At the rSCAN level, MoCo4Ga3 (I4/mmm) shows a net magnetic moment of 0.42 μB per atom.

At the PBEsol level, TiW2Mo3Co7 (R3m) shows a net magnetic moment of 0.10 μB per atom.